{"formula": "magnesium lithium tin telluride MgLi2SnTe4", "sg": "I-4", "case": "P = 1 GPa", "xc": "AM05", "computed electronic band gap [eV]": 1.3}